First-principles data

interface between RuAl(110) and KCl(110) (rock salt structure) by r²SCAN+rVV10 => interface spacing 2.72 angstrom